Relaxed structures from a DFT study of Ni on Zn's site in MgZn3Se4 (P-43m)

They can include metastable forms and reference structures, such as a clean host or a free molecule. Learned potentials proposed many of the starting structures, and made any amorphous part.

A periodic cell (Mg6NiSe24Zn17, charge +4), relaxed in HSE06:
48
Lattice="-5.7376 -5.7376 5.7376 -5.7376 5.7376 5.7376 -5.7376 0 -11.4751" pbc="T T T"
Se -7.201 -1.47 -9.993
Se -7.213 1.66 -7.401
Se -9.987 -1.447 -7.197
Zn -8.527 -2.762 -5.773
Mg -5.694 0.094 -5.794
Mg -11.539 -5.641 -5.656
Mg -11.473 -0.053 -5.703
Zn -8.705 2.975 -5.68
Se -7.15 -1.413 -4.312
Se -10.026 1.449 -4.273
Se -13 -1.663 -4.086
Se -10.031 -4.065 -4.039
Zn -8.526 0.058 -2.963
Ni -11.493 -2.796 -2.851
Zn -2.877 0.017 -2.862
Zn -11.486 2.859 -2.857
Zn -14.442 0.053 -2.755
Zn -5.776 2.889 -2.838
Se -9.974 -1.666 -1.632
Se -7.159 -4.239 -1.485
Se -4.255 -1.467 -1.474
Se -7.258 1.479 -1.459
Se -10.033 4.27 -1.461
Se -12.948 1.452 -1.441
Mg -11.501 -0.057 -0.014
Mg -5.757 -0.007 -0.029
Zn -8.625 2.871 0.047
Zn -8.497 -2.974 0.105
Se -10.016 1.412 1.433
Se -10.036 -4.233 1.495
Se -7.214 -1.458 1.479
Se -12.985 -1.446 1.485
Se -4.33 1.5 1.502
Se -7.235 4.269 1.491
Zn -2.932 -0.038 2.761
Zn -11.424 2.886 2.819
Zn -5.713 -2.851 2.854
Zn -8.612 0.018 2.876
Zn -5.803 2.888 2.932
Zn -14.302 -0.033 2.997
Se -7.193 -4.234 4.26
Se -10.014 -1.454 4.273
Se -7.209 1.415 4.318
Se -4.348 4.325 4.336
Zn -8.731 -2.97 5.645
Zn -8.604 2.871 5.704
Mg -11.473 -0.007 5.783
Se -9.969 1.478 7.213

A periodic cell (Mg6NiSe24Zn17, charge +4), relaxed in HSE06:
48
Lattice="-5.7376 -5.7376 5.7376 -5.7376 5.7376 5.7376 -5.7376 0 -11.4751" pbc="T T T"
Se -7.2 1.559 -7.258
Se -10.001 -1.453 -7.208
Mg -5.715 0.053 -5.76
Mg -11.513 -5.696 -5.694
Zn -8.58 -2.817 -5.741
Mg -11.47 -0.028 -5.722
Zn -8.636 2.922 -5.719
Se -7.185 -1.438 -4.278
Se -10.025 1.487 -4.279
Se -10.045 -4.178 -4.192
Se -12.924 -1.524 -4.183
Ni -11.49 -2.86 -2.858
Zn -8.592 0.018 -2.93
Zn -2.875 0.014 -2.87
Zn -11.47 2.874 -2.86
Zn -14.357 0.001 -2.799
Se -7.184 -4.244 -1.458
Se -10.049 -1.521 -1.537
Se -4.272 -1.464 -1.454
Se -7.254 1.473 -1.479
Se -10.019 4.285 -1.459
Se -12.951 1.481 -1.435
Zn -8.593 -2.898 -0.001
Mg -11.477 -0.027 -0.001
Mg -5.757 0.013 -0.018
Zn -8.61 2.881 -0.01
Se -10.019 -4.232 1.498
Se -7.228 -1.48 1.472
Se -1.501 -1.479 1.499
Se -12.982 -1.444 1.502
Se -10.002 1.459 1.473
Se -4.317 1.483 1.486
Se -7.242 4.264 1.501
Zn -2.899 0.022 2.821
Zn -11.453 2.875 2.848
Zn -5.723 -2.862 2.854
Zn -11.48 -2.849 2.891
Zn -14.329 0.027 2.924
Zn -8.606 -0.025 2.87
Zn -5.767 2.875 2.892
Se -7.223 -4.244 4.271
Se -10.015 -1.459 4.307
Se -7.23 1.448 4.293
Se -4.323 4.295 4.308
Zn -8.633 -2.902 5.741
Zn -8.608 2.863 5.733
Mg -11.481 0.008 5.764
Se -9.985 1.454 7.247

A periodic cell (Mg6NiSe24Zn17, charge -2), relaxed in HSE06:
48
Lattice="-5.7376 -5.7376 5.7376 -5.7376 5.7376 5.7376 -5.7376 0 -11.4751" pbc="T T T"
Se -7.199 -1.462 -10.009
Zn -8.558 0.024 -8.518
Se -7.123 1.528 -7.295
Se -10.003 -1.484 -7.184
Se -10.006 4.272 -7.198
Mg -5.784 0.039 -5.805
Zn -8.555 2.774 -5.809
Mg -11.413 -5.701 -5.686
Zn -8.641 -2.957 -5.685
Mg -11.499 -0.069 -5.672
Se -7.193 -1.463 -4.291
Se -9.997 1.45 -4.276
Se -10.067 -4.211 -4.202
Se -12.873 -1.545 -4.205
Ni -11.464 -2.878 -2.888
Zn -5.759 -2.875 -2.89
Zn -2.861 0.007 -2.877
Zn -11.466 2.843 -2.877
Zn -8.651 -0.068 -2.824
Se -10.066 -1.547 -1.552
Se -7.207 -4.283 -1.48
Se -4.269 -1.472 -1.474
Se -12.938 1.451 -1.479
Se -7.186 1.464 -1.479
Se -9.998 4.277 -1.481
Zn -8.648 -2.806 -0.072
Mg -11.438 -0.068 -0.079
Mg -5.731 0.006 0.006
Zn -8.609 2.868 -0.026
Se -9.994 -4.286 1.436
Se -12.934 -1.487 1.431
Se -10.017 1.456 1.444
Se -7.196 -1.47 1.469
Se -4.254 1.451 1.464
Se -7.192 4.263 1.459
Zn -11.467 -2.872 2.827
Zn -14.375 0.026 2.765
Zn -5.733 -2.871 2.893
Zn -8.601 0.008 2.863
Zn -5.7 2.86 2.873
Se -7.203 -4.285 4.286
Se -10.007 -1.47 4.256
Se -7.182 1.456 4.279
Mg -11.471 0.007 5.719
Zn -8.59 2.869 5.747
Zn -8.552 -2.808 5.792
Se -10.013 1.466 7.202
Zn -8.549 -0.068 8.546

A periodic cell (Mg6NiSe24Zn17, charge +4, net moment 4 μB), relaxed in HSE06:
48
Lattice="-5.7376 -5.7376 5.7376 -5.7376 5.7376 5.7376 -5.7376 0 -11.4751" pbc="T T T"
Se -7.187 1.548 -7.269
Zn -8.59 -2.832 -5.753
Mg -5.724 0.028 -5.765
Mg -11.492 -5.702 -5.711
Mg -11.463 -0.016 -5.721
Zn -8.616 2.91 -5.739
Se -7.191 -1.462 -4.276
Se -10 1.483 -4.281
Se -12.958 4.249 -4.253
Se -10.048 -4.187 -4.186
Se -12.915 -1.539 -4.192
Ni -11.485 -2.861 -2.861
Zn -8.595 0.003 -2.926
Zn -2.867 0.014 -2.878
Zn -11.45 2.883 -2.879
Zn -14.346 0.005 -2.837
Zn -5.744 2.866 -2.845
Se -7.183 -4.261 -1.479
Se -10.052 -1.532 -1.542
Se -4.252 -1.481 -1.483
Se -7.236 1.451 -1.476
Se -10.011 4.264 -1.456
Se -12.958 1.478 -1.45
Zn -8.605 -2.91 -0.034
Mg -11.474 -0.017 -0.013
Mg -5.742 -0.017 -0.023
Zn -8.61 2.864 -0.01
Se -10.013 -4.249 1.479
Se -12.964 -1.456 1.49
Se -7.237 -1.5 1.464
Se -9.991 1.438 1.462
Se -4.3 1.471 1.485
Se -7.228 4.259 1.48
Zn -5.71 -2.872 2.846
Zn -2.872 0.003 2.825
Zn -11.441 2.857 2.843
Zn -14.338 0.001 2.902
Zn -8.606 -0.023 2.875
Zn -5.773 2.862 2.879
Se -7.216 -4.248 4.254
Se -9.996 -1.49 4.291
Se -4.261 -1.453 4.262
Se -7.219 1.442 4.279
Se -4.297 4.29 4.287
Zn -8.592 2.866 5.737
Zn -8.612 -2.91 5.757
Mg -11.474 -0.007 5.754
Se -9.981 1.456 7.215

A periodic cell (Mg6NiSe24Zn17, charge +4), relaxed in DD-RSH-CAM:
48
Lattice="-5.7376 -5.7376 5.7376 -5.7376 5.7376 5.7376 -5.7376 0 -11.4751" pbc="T T T"
Se -7.201 1.554 -7.257
Se -10.008 -1.421 -7.19
Mg -5.737 0.057 -5.78
Mg -11.488 -5.671 -5.679
Zn -8.57 -2.813 -5.742
Zn -8.643 2.923 -5.738
Se -7.173 -1.415 -4.261
Se -10.022 1.474 -4.272
Se -10.036 -4.145 -4.194
Zn -14.353 0.003 -2.851
Zn -8.601 0.014 -2.874
Zn -2.878 -0.025 -2.87
Zn -11.479 2.879 -2.861
Zn -5.804 2.874 -2.9
Ni -11.486 -2.735 -2.848
Se -10.019 4.284 -1.457
Se -7.165 -4.262 -1.431
Se -9.949 -1.524 -1.419
Se -4.286 -1.461 -1.441
Se -12.942 1.458 -1.45
Se -7.219 1.477 -1.435
Mg -11.467 -0.006 -0.001
Mg -5.771 -0.026 -0.002
Zn -8.606 2.87 0.025
Zn -8.549 -2.934 0.075
Se -10.042 -4.275 1.499
Se -7.2 -1.485 1.508
Se -1.481 -1.46 1.476
Se -12.973 -1.415 1.479
Se -10.008 1.452 1.481
Se -4.324 1.459 1.474
Se -7.226 4.268 1.481
Zn -2.868 0.038 2.848
Zn -11.484 2.867 2.84
Zn -5.674 -2.876 2.899
Zn -8.615 -0.038 2.875
Zn -14.357 0.052 2.899
Zn -5.728 2.872 2.905
Se -7.22 -4.266 4.249
Se -10.048 -1.475 4.271
Se -7.24 1.464 4.27
Zn -8.683 -2.936 5.677
Zn -8.62 2.86 5.724
Mg -11.466 -0.029 5.761
Mg -5.762 -0.007 5.756
Se -7.28 -1.543 7.185
Se -10.001 1.458 7.208
Se -10.064 -1.406 10.028

A periodic cell (Mg6NiSe24Zn17, charge +4), relaxed in DD-RSH-CAM with forces of up to 0.12 eV/Å left:
48
Lattice="-5.7376 -5.7376 5.7376 -5.7376 5.7376 5.7376 -5.7376 0 -11.4751" pbc="T T T"
Se -7.206 -1.44 -9.994
Se -9.993 -1.437 -7.187
Se -7.214 1.545 -7.228
Mg -5.737 0.05 -5.774
Mg -11.476 -5.685 -5.687
Zn -8.572 -2.847 -5.747
Zn -8.649 2.889 -5.718
Se -7.183 -1.435 -4.281
Se -10.038 1.453 -4.263
Se -10.009 -4.19 -4.211
Zn -5.742 -2.861 -2.883
Ni -11.483 -2.727 -2.867
Zn -8.598 0.003 -2.893
Zn -2.874 -0.018 -2.866
Zn -11.475 2.876 -2.865
Zn -5.805 2.868 -2.888
Zn -14.371 0.01 -2.838
Se -12.933 1.465 -1.464
Se -10.022 4.299 -1.463
Se -7.175 -4.267 -1.443
Se -9.944 -1.465 -1.389
Se -4.28 -1.454 -1.445
Se -7.241 1.463 -1.45
Mg -11.486 -0.006 0.017
Mg -5.771 -0.02 -0.004
Zn -8.618 2.873 0.007
Zn -8.549 -2.921 0.062
Se -10.033 -4.258 1.499
Se -7.196 -1.483 1.516
Se -12.985 -1.438 1.472
Se -10.005 1.472 1.486
Se -4.324 1.461 1.47
Se -7.226 4.268 1.482
Zn -5.678 -2.875 2.896
Zn -14.347 0.032 2.893
Zn -8.617 -0.036 2.881
Zn -2.864 0.036 2.853
Zn -5.738 2.872 2.9
Se -7.207 -4.265 4.266
Se -10.058 -1.475 4.263
Se -7.224 1.46 4.281
Se -4.316 4.303 4.303
Zn -8.677 -2.921 5.68
Mg -5.753 -0.013 5.744
Zn -8.605 2.872 5.733
Mg -11.471 -0.023 5.763
Se -7.307 -1.473 7.169
Se -10.002 1.471 7.203

A periodic cell (Mg6NiSe24Zn17, net moment 2 μB), relaxed in DD-RSH-CAM with forces of up to 0.13 eV/Å left:
48
Lattice="-5.7376 -5.7376 5.7376 -5.7376 5.7376 5.7376 -5.7376 0 -11.4751" pbc="T T T"
Se -7.199 -1.435 -10.009
Se -7.249 1.459 -7.155
Zn -8.569 -2.843 -5.775
Mg -5.737 0.018 -5.732
Zn -8.644 2.892 -5.703
Se -9.96 -4.285 -4.326
Se -12.927 -1.481 -4.256
Se -7.184 -1.455 -4.283
Se -10.033 1.457 -4.269
Ni -11.474 -2.965 -2.875
Zn -14.339 -0.014 -2.861
Zn -8.616 -0.016 -2.874
Zn -2.869 -0.003 -2.868
Zn -11.475 2.886 -2.869
Zn -5.737 2.859 -2.862
Se -7.182 -4.268 -1.456
Se -10.031 -1.48 -1.48
Se -4.276 -1.461 -1.457
Se -12.918 1.457 -1.47
Se -7.211 1.452 -1.464
Se -10.017 4.304 -1.463
Zn -8.608 -2.861 -0.01
Mg -11.466 -0.016 -0.012
Mg -5.745 -0.001 -0.006
Zn -8.613 2.873 -0.01
Se -10.011 1.451 1.447
Se -10.007 -4.271 1.462
Se -12.925 -1.46 1.464
Se -7.197 -1.459 1.456
Se -4.296 1.468 1.457
Se -7.203 4.276 1.458
Zn -5.74 -2.875 2.862
Zn -14.314 0.007 2.87
Zn -8.608 -0.004 2.869
Zn -2.898 0.009 2.87
Zn -11.461 2.866 2.857
Zn -5.754 2.865 2.879
Se -7.207 -4.268 4.277
Se -10.021 -1.458 4.282
Se -4.291 -1.456 4.277
Se -7.205 1.451 4.291
Se -4.296 4.282 4.284
Mg -5.744 -5.722 5.732
Zn -8.611 -2.86 5.746
Mg -11.473 0 5.746
Zn -8.602 2.874 5.746
Mg -5.753 -0.016 5.754
Se -10.005 1.454 7.203

A periodic cell (Mg6NiSe24Zn17, charge -1, net moment 1 μB), relaxed in DD-RSH-CAM:
48
Lattice="-5.7376 -5.7376 5.7376 -5.7376 5.7376 5.7376 -5.7376 0 -11.4751" pbc="T T T"
Se -7.197 -1.438 -10.006
Zn -8.592 0.044 -8.565
Se -10.002 -1.458 -7.188
Se -7.209 1.493 -7.189
Mg -5.764 0.039 -5.765
Mg -11.454 -5.699 -5.708
Zn -8.59 -2.905 -5.74
Mg -11.498 -0.041 -5.709
Zn -8.625 2.83 -5.738
Se -10.004 -4.245 -4.288
Se -7.178 -1.456 -4.292
Se -10.03 1.438 -4.26
Ni -11.475 -2.871 -2.872
Zn -2.87 0 -2.868
Zn -11.475 2.87 -2.87
Zn -5.756 2.866 -2.894
Zn -8.627 -0.053 -2.844
Se -7.189 -4.277 -1.455
Se -4.276 -1.465 -1.454
Se -12.922 1.439 -1.478
Se -7.201 1.455 -1.47
Se -10.018 4.302 -1.468
Se -10.002 -1.491 -1.445
Zn -8.6 -2.84 -0.001
Mg -11.457 -0.041 -0.027
Mg -5.743 0.002 -0.001
Zn -8.619 2.873 -0.024
Se -10.019 1.458 1.447
Se -10.009 -4.28 1.458
Se -12.951 -1.461 1.451
Se -7.179 -1.456 1.482
Se -4.289 1.46 1.454
Se -7.204 4.271 1.456
Zn -14.359 0.043 2.825
Zn -5.721 -2.87 2.894
Zn -8.608 0.009 2.869
Zn -11.479 2.867 2.859
Zn -5.736 2.866 2.878
Se -7.206 -4.279 4.28
Se -10.039 -1.455 4.257
Se -7.196 1.457 4.291
Se -4.301 4.282 4.293
Zn -8.616 -2.839 5.737
Mg -11.476 0.003 5.741
Zn -8.597 2.873 5.76
Se -7.214 -1.492 7.185
Se -10.015 1.455 7.208
Zn -8.588 -0.052 8.583

A periodic cell (Mg6NiSe24Zn17, charge -2), relaxed in DD-RSH-CAM:
48
Lattice="-5.7376 -5.7376 5.7376 -5.7376 5.7376 5.7376 -5.7376 0 -11.4751" pbc="T T T"
Se -7.194 -1.457 -10.017
Zn -8.552 0.03 -8.519
Se -7.115 1.525 -7.292
Se -10.007 -1.474 -7.182
Se -10.012 4.279 -7.19
Mg -5.788 0.042 -5.808
Zn -8.549 2.776 -5.812
Mg -11.409 -5.698 -5.682
Zn -8.647 -2.955 -5.682
Mg -11.502 -0.071 -5.669
Se -7.186 -1.457 -4.299
Se -10.001 1.449 -4.285
Se -10.076 -4.214 -4.206
Se -12.866 -1.54 -4.208
Ni -11.464 -2.875 -2.888
Zn -5.761 -2.875 -2.89
Zn -14.282 -0.069 -2.926
Zn -2.861 0.008 -2.877
Zn -11.466 2.845 -2.877
Zn -8.655 -0.069 -2.826
Se -7.202 -4.291 -1.473
Se -10.073 -1.542 -1.549
Se -4.275 -1.469 -1.467
Se -12.934 1.451 -1.47
Se -7.181 1.456 -1.478
Se -10.003 4.282 -1.473
Zn -8.654 -2.806 -0.076
Mg -11.436 -0.07 -0.082
Mg -5.732 0.005 0.005
Zn -8.61 2.865 -0.027
Se -9.998 -4.294 1.43
Se -12.93 -1.476 1.429
Se -10.024 1.448 1.439
Se -7.191 -1.47 1.46
Se -4.259 1.443 1.456
Se -7.186 4.266 1.453
Zn -11.467 -2.873 2.825
Zn -14.381 0.032 2.765
Zn -5.732 -2.872 2.896
Zn -8.601 0.006 2.863
Zn -5.698 2.86 2.873
Se -7.198 -4.293 4.292
Se -10.012 -1.47 4.264
Se -7.175 1.448 4.284
Mg -11.47 0.006 5.719
Zn -8.589 2.865 5.748
Zn -8.547 -2.808 5.796
Se -10.018 1.457 7.2

A periodic cell (Mg6NiSe24Zn17, charge +4, net moment 4 μB), relaxed in DD-RSH-CAM with forces of up to 0.14 eV/Å left:
48
Lattice="-5.7376 -5.7376 5.7376 -5.7376 5.7376 5.7376 -5.7376 0 -11.4751" pbc="T T T"
Se -7.189 -1.433 -9.997
Se -7.324 1.396 -7.113
Zn -8.538 -2.84 -5.771
Mg -11.505 -5.661 -5.696
Mg -5.685 0.027 -5.75
Zn -8.678 2.898 -5.714
Se -7.142 -1.468 -4.273
Se -10.058 1.447 -4.269
Se -9.939 -4.157 -4.175
Zn -8.568 0.016 -2.948
Zn -2.844 0.011 -2.856
Zn -11.47 2.884 -2.864
Zn -5.757 2.869 -2.884
Ni -11.614 -2.93 -2.827
Se -9.964 -1.561 -1.585
Se -4.261 -1.464 -1.459
Se -12.922 1.457 -1.48
Se -7.22 1.457 -1.479
Se -9.997 4.285 -1.462
Se -15.783 -1.395 -1.423
Mg -11.484 -0.074 -0.057
Zn -8.564 -2.895 -0.028
Mg -5.741 0.003 -0.033
Zn -8.6 2.859 -0.008
Se -10.021 1.408 1.407
Se -9.992 -4.245 1.487
Se -12.964 -1.465 1.45
Se -7.213 -1.468 1.453
Se -4.306 1.482 1.475
Se -7.228 4.262 1.491
Zn -5.744 -2.874 2.843
Zn -2.913 -0.022 2.829
Zn -14.292 0.002 2.907
Zn -8.611 -0.027 2.856
Zn -11.409 2.835 2.853
Zn -5.733 2.88 2.904
Se -7.211 -4.231 4.295
Se -10.047 -1.454 4.271
Se -4.291 -1.479 4.287
Se -12.877 1.455 4.295
Se -7.236 1.46 4.255
Zn -8.637 -2.852 5.716
Mg -5.753 -0.015 5.72
Zn -8.573 2.876 5.742
Mg -11.45 -0.023 5.786
Se -7.225 -1.49 7.22
Se -9.989 1.496 7.217
Zn -8.613 -0.011 8.606

A periodic cell (Mg6NiSe24Zn17, charge +1, net moment 3 μB), relaxed in HSE06:
48
Lattice="-5.7376 -5.7376 5.7376 -5.7376 5.7376 5.7376 -5.7376 0 -11.4751" pbc="T T T"
Se -7.18 1.514 -7.246
Se -10.023 4.283 -7.186
Zn -8.605 -2.828 -5.751
Mg -11.463 -0.012 -5.736
Mg -5.702 0.005 -5.735
Zn -8.625 2.914 -5.714
Se -7.199 -1.458 -4.284
Se -10.015 1.47 -4.281
Se -10.06 -4.201 -4.204
Se -12.9 -1.532 -4.199
Zn -8.594 0.014 -2.914
Zn -2.865 -0.005 -2.871
Zn -11.483 2.875 -2.861
Ni -11.486 -2.875 -2.846
Zn -14.354 0.005 -2.834
Zn -5.743 2.868 -2.849
Se -7.189 -4.265 -1.474
Se -10.056 -1.523 -1.527
Se -4.266 -1.469 -1.473
Se -12.954 1.473 -1.451
Se -7.223 1.451 -1.47
Se -10.008 4.265 -1.464
Zn -8.595 -2.904 0.003
Mg -11.495 -0.003 0.001
Mg -5.737 -0.004 -0.012
Mg -0.025 0.02 0.008
Zn -8.602 2.863 0.007
Se -7.214 -1.47 1.443
Se -10.013 -4.26 1.478
Se -12.952 -1.45 1.484
Se -10.004 1.445 1.453
Se -4.284 1.476 1.47
Se -7.205 4.265 1.469
Zn -5.733 -2.874 2.836
Zn -2.883 -0.013 2.812
Zn -14.344 0.006 2.906
Zn -8.605 -0.013 2.866
Zn -11.452 2.863 2.857
Zn -5.757 2.865 2.885
Se -7.194 -4.259 4.256
Se -9.997 -1.471 4.286
Se -4.269 -1.455 4.255
Se -7.205 1.441 4.282
Zn -8.612 -2.904 5.726
Mg -11.473 -0.007 5.745
Zn -8.607 2.862 5.722
Se -9.985 1.451 7.201
Se -7.201 4.264 7.197

A periodic cell (Mg6NiSe24Zn17, charge +1, net moment 3 μB), relaxed in DD-RSH-CAM:
48
Lattice="-5.7376 -5.7376 5.7376 -5.7376 5.7376 5.7376 -5.7376 0 -11.4751" pbc="T T T"
Se -7.265 1.409 -7.149
Zn -8.591 -2.856 -5.753
Mg -11.47 -5.715 -5.74
Mg -5.7 -0.012 -5.725
Zn -8.639 2.911 -5.712
Se -10.022 -4.249 -4.257
Se -12.929 -1.49 -4.25
Se -7.2 -1.468 -4.269
Se -10.034 1.452 -4.27
Zn -8.587 0.018 -2.889
Zn -2.862 -0.001 -2.873
Zn -11.486 2.878 -2.859
Ni -11.49 -2.893 -2.827
Se -7.199 -4.268 -1.465
Se -10.011 -1.47 -1.474
Se -4.273 -1.446 -1.46
Se -12.938 1.456 -1.454
Se -7.203 1.458 -1.465
Se -10.008 4.276 -1.467
Zn -8.588 -2.868 0.006
Mg -11.466 -0.001 -0.002
Mg -5.74 -0.001 -0.008
Zn -8.603 2.866 0.006
Se -10.012 -4.267 1.459
Se -12.936 -1.463 1.462
Se -7.194 -1.449 1.459
Se -10.018 1.458 1.453
Se -4.282 1.467 1.458
Se -7.196 4.281 1.457
Zn -5.747 -2.881 2.844
Zn -2.894 -0.026 2.811
Zn -11.469 -2.868 2.876
Zn -14.336 0.01 2.869
Zn -8.614 -0.005 2.865
Zn -11.45 2.861 2.879
Zn -5.755 2.864 2.871
Se -7.194 -4.271 4.277
Se -10.017 -1.455 4.282
Se -4.286 -1.467 4.275
Se -7.199 1.446 4.279
Se -4.288 4.281 4.274
Zn -8.608 -2.87 5.721
Mg -11.476 0.003 5.739
Mg -5.748 -0.006 5.732
Zn -8.609 2.863 5.72
Se -10.006 1.46 7.197
Se -7.193 4.275 7.187
Zn -8.606 0.004 8.604

A periodic cell (Mg6NiSe24Zn17, charge +1, net moment 3 μB), relaxed in r2SCAN with forces of up to 0.18 eV/Å left:
48
Lattice="-5.7376 -5.7376 5.7376 -5.7376 5.7376 5.7376 -5.7376 0 -11.4751" pbc="T T T"
Se -7.207 -1.463 -10
Se -7.167 1.538 -7.27
Se -10.014 4.278 -7.184
Zn -8.61 -2.843 -5.738
Mg -11.461 -0.017 -5.725
Mg -5.719 0.013 -5.746
Zn -8.618 2.886 -5.727
Se -7.201 -1.463 -4.28
Se -10.017 1.473 -4.268
Se -10.056 -4.197 -4.187
Se -12.904 -1.547 -4.193
Zn -8.601 0.003 -2.907
Zn -2.868 -0.008 -2.871
Zn -11.488 2.872 -2.86
Zn -5.745 2.862 -2.858
Ni -11.477 -2.869 -2.849
Zn -14.343 -0.012 -2.845
Se -7.198 -4.266 -1.482
Se -10.049 -1.532 -1.535
Se -4.268 -1.471 -1.472
Se -12.964 1.476 -1.454
Se -7.229 1.453 -1.476
Se -10.014 4.267 -1.469
Zn -8.604 -2.898 -0.008
Mg -11.493 -0.006 -0.013
Mg -5.736 0.004 -0.008
Zn -8.606 2.868 0.001
Se -7.221 -1.474 1.448
Se -10.012 -4.26 1.474
Se -12.956 -1.46 1.472
Se -10.008 1.452 1.452
Se -4.275 1.479 1.478
Se -7.205 4.265 1.472
Zn -5.732 -2.872 2.843
Zn -2.872 0.005 2.838
Zn -14.349 -0.003 2.891
Zn -8.602 -0.002 2.867
Zn -11.46 2.866 2.86
Zn -5.748 2.868 2.884
Se -7.197 -4.259 4.254
Se -9.994 -1.472 4.276
Se -4.266 -1.464 4.259
Se -7.2 1.451 4.288
Zn -8.604 -2.898 5.731
Mg -11.476 -0.001 5.741
Zn -8.601 2.87 5.73
Mg -5.757 -5.716 5.752
Se -9.981 1.453 7.205
